Q: What does DFT (r2SCAN) give for B1 Os1 Pt3 (P-3m1, #164)?
A: The heat of formation is -0.1 eV atom⁻¹.

Q: What does DFT (r2SCAN) give for the (0001) surface of ThCu2P2 (P-3m1)?
A: The surface energy σ is 0.7 J/m^2.

Task: estimate the DFT (r2SCAN) result for Mg1 Ni1 Sb1 (Pnma, #62).
Answer: net magnetization 0.0 μB/atom

Task: estimate the DFT (r2SCAN) result for Li1 Nb2 Se4 (P-3m1, #164).
Answer: heat of formation -1.1 eV atom⁻¹

Q: What does DFT (r2SCAN) give for Nb2V2N5 (C2/m)?
A: The calculated E$_{g}$ is 0.0 eV.

Task: estimate the DFT (r2SCAN) result for Li2ZnSiO4 (Pc).
Answer: theoretical density 3.49 g/cm^3, energy above the convex hull of competing phases -39 meV per atom and cohesive energy 5.08 eV atom⁻¹

Task: estimate the r2SCAN+rVV10 result for the (001) surface of Br6 Ca1 Cu1 Y1 (C2, #5).
Answer: surface energy σ 0.1 J/m^2

Task: estimate the PBEsol barriers and modes in the five-frequency model result for Pb dissolved in Ag at 500°C under −1.5 GPa (remark: positive pressure is hydrostatic tension).
Answer: log₁₀[D$_{solute}$/(cm² s⁻¹)] -12.77

Task: estimate the DFT (r2SCAN) result for the (110) surface of As1 Mg1 Pt1 (F-43m, #216).
Answer: surface energy σ 0.9 J/m^2

Q: What does DFT (r2SCAN) give for B2 Ga1 In3 Ir4 (Cm, #8)?
A: The cell volume per atom is 15 Å³ per atom.

Q: What does BEEF-vdW give for Ni2 Sc1 Y2 (R-3, #148)?
A: The net magnetization is 0.0 μB/atom.

Q: What does DFT (r2SCAN) give for LiInMo$_{2}$O$_{8}$ (lithium indium double molybdate) (C2/c, #15)?
A: The heat of formation is -2.1 eV atom⁻¹.